Calculated properties

iron on the gallium site near the interface of a-Al2O3 on a-InGaZnO4 (distance to interface 2 = 0.4 Å, in a-InGaZnO4, O coordination number 5) was studied in HSE (remark: one site in one model; this method missed its lab check), where its Fermi contact coupling of 57Fe at the atom carrying the most spin, charge state 0 equals -19.8 MHz.